Simulation summary

| formula | symmetry | method | net magnetization [Bohr magnetons per atom] |
|---|---|---|---|
| LuY8Mn7O24 | P-1 | r2SCAN+U | 0.7 |
| KBC7 | Pm | DFT (r2SCAN) | 0.0 |